r2SCAN+rVV10 run on (2×1) Si(100) with F on every dimer atom, one each, etch step (*Ge)2SiF2 + F(g) → (*Ge)SiF3 + *Ge• (F• breaking the Si-Ge back bond, from the Si side; once the site has reacted with 1 F2; Ge in place of three of the site's Si neighbours), lateral cell area of 1.18 nm² (remark: its electronic state is in doubt; the saddle covers only a later part of the step) finished: zero-point correction to the activation barrier (from the start of the path) = 0.00 eV, zero-point correction to the transition-state energy (relative to the separated reactants) = 0.04 eV
r2SCAN+rVV10 run on α-cristobalite SiO2 cut along the (101) plane and hydroxylated to 4.9 Q³ Si–OH groups per nm², etch step (*CH2)(*O)2SiF + HF(g) → (*CH2)(*O)SiF2 + *OH (HF breaking the Si-O back bond; CH2 in place of one of the site's O neighbours), periodic slab with a lateral area of 1.63 nm² finished: zero-point correction to the activation barrier (from the adsorbed state) = -0.05 eV, zero-point correction to the transition-state energy (relative to the separated reactants) = 0.03 eV, zero-point correction to the adsorption energy before reaction = 0.08 eV, zero-point correction to the reaction energy (from the separated reactants to the product) = 0.11 eV